DFT-r2SCAN predicts that the (10-11) surface of Ni7B3 in P63mc (ending in B over 3 Ni and 2 Ni) has a work function of 4.89 eV.